Calculated properties

Within r2SCAN, LaPtBN (P4/nmm) is found to have an absolute value of the nuclear quadrupole coupling constant of boron of 1.66 MHz, a max. NQR freq. (B) of 0.831 MHz, a zz component of the N electric-field-gradient tensor in its principal axis system of -1.48 ×10²¹ V/m², an asymmetry parameter of the electric field gradient at N of 0.00, an absolute value of the nuclear quadrupole coupling constant of nitrogen of 0.729 MHz and a max. NQR freq. (N) of 0.547 MHz.

Within r2SCAN, Ba2CuSi2O7 (P-421m) is found to have an absolute value of the nuclear quadrupole coupling constant of copper of 88.8 MHz, a max. NQR freq. (Cu) of 44.4 MHz, a zz component of the Si electric-field-gradient tensor in its principal axis system of 3.32 ×10²¹ V/m² and an asymmetry parameter of the electric field gradient at Si of 0.56.

K2HI2O6Cl (Pca21) was studied in r2SCAN, where its absolute value of the nuclear quadrupole coupling constant of chlorine equals 11.4 MHz and its max. NQR freq. (Cl) equals 5.71 MHz.

Pb2O(OH)I (C2/m) was studied in r2SCAN+rVV10, where its absolute value of the nuclear quadrupole coupling constant of iodine equals 338 MHz and its max. NQR freq. (I) equals 91.0 MHz.

Within r2SCAN, NbMnPd6 (P4/mmm) is found to have an absolute value of the nuclear quadrupole coupling constant of manganese of 6.29 MHz and a max. NQR freq. (Mn) of 1.89 MHz.

C18H19NO (P-1) was studied in r2SCAN+rVV10, where its absolute value of the nuclear quadrupole coupling constant of nitrogen equals 5.08 MHz and its max. NQR freq. (N) equals 4.80 MHz.

Within r2SCAN, CsRbCl2F8 (I-4) is found to have an absolute value of the nuclear quadrupole coupling constant of rubidium of 3.30 MHz and a max. NQR freq. (Rb) of 1.65 MHz.

Sc3AuAl3Si2 (P-62m) was studied in r2SCAN, where its absolute value of the nuclear quadrupole coupling constant of aluminum equals 1.77 MHz, its max. NQR freq. (Al) equals 0.532 MHz, its zz component of the Si electric-field-gradient tensor in its principal axis system equals -2.39 ×10²¹ V/m² and its asymmetry parameter of the electric field gradient at Si equals 0.00.

Ca2Zn4GeSi3 (P-4m2) was studied in r2SCAN, where its absolute value of the nuclear quadrupole coupling constant of germanium equals 57.8 MHz and its max. NQR freq. (Ge) equals 9.64 MHz.

Ni6Co2Ti (C2/m) was studied in r2SCAN, where its absolute value of the nuclear quadrupole coupling constant of cobalt equals 25.8 MHz and its max. NQR freq. (Co) equals 5.35 MHz.

Within r2SCAN+rVV10, CuPrBaTe3 (Cmcm) is found to have an absolute value of the nuclear quadrupole coupling constant of copper of 3.80 MHz and a max. NQR freq. (Cu) of 1.99 MHz.

GaIn6Zn (Amm2) was studied in r2SCAN, where its absolute value of the nuclear quadrupole coupling constant of gallium equals 10.9 MHz and its max. NQR freq. (Ga) equals 5.55 MHz.

MgMnSb2S4Br2 (C2/m) was studied in r2SCAN+rVV10, where its absolute value of the nuclear quadrupole coupling constant of manganese equals 25.5 MHz, its max. NQR freq. (Mn) equals 7.61 MHz, its zz component of the Sb electric-field-gradient tensor in its principal axis system equals -20.9 ×10²¹ V/m², its asymmetry parameter of the electric field gradient at Sb equals 0.09, its absolute value of the nuclear quadrupole coupling constant of antimony equals 275 MHz and its max. NQR freq. (Sb) equals 82.2 MHz.

GaMn3N (Pm-3m) was studied in r2SCAN, where its absolute value of the nuclear quadrupole coupling constant of gallium equals 4.76 MHz, its max. NQR freq. (Ga) equals 2.38 MHz, its zz component of the N electric-field-gradient tensor in its principal axis system equals -0.06 ×10²¹ V/m², its asymmetry parameter of the electric field gradient at N equals 0.00, its absolute value of the nuclear quadrupole coupling constant of nitrogen equals 0.031 MHz and its max. NQR freq. (N) equals 0.023 MHz.

Within r2SCAN, BaNb2O11As2 (R-3m) is found to have an absolute value of the nuclear quadrupole coupling constant of niobium of 7.17 MHz, a max. NQR freq. (Nb) of 1.19 MHz, a zz component of the As electric-field-gradient tensor in its principal axis system of -8.84 ×10²¹ V/m², an asymmetry parameter of the electric field gradient at As of 0.00, an absolute value of the nuclear quadrupole coupling constant of arsenic of 66.5 MHz and a max. NQR freq. (As) of 33.2 MHz.

Within r2SCAN, ZnNi4U (F-43m) is found to have an absolute value of the nuclear quadrupole coupling constant of zinc of 0.958 MHz and a max. NQR freq. (Zn) of 0.287 MHz.